Computed values

With r2SCAN, we obtain for AgGa2O2(AsO4) (C2/c, no. 15) a hole mass (at 9° from the normal to the ab plane) of 8.2 m_e, a hole mass (at 9° from a) of 13 m_e and a hole mass (along b) of 20 m_e. With r2SCAN+rVV10, we obtain for RbTl3In2Br6 (C2/m) a hole mass (at 3° from [10−1]) of 0.49 m_e, a hole mass (at 3° from [101]) of 0.63 m_e and a hole mass (along b) of 0.93 m_e. With r2SCAN+rVV10, we obtain for CsPuSiS4 (P-1, no. 2) a hole mass (at 5° from the normal to the ac plane) of 15 m_e and a hole mass (at 5° from a) of 35 m_e. Calculations on K2HfSeS2 (Cmcm, no. 63) with r2SCAN+rVV10 yield a hole mass (along b) of 0.57 m_e, a hole mass (along c) of 0.70 m_e and a hole mass (along a) of 9.8 m_e.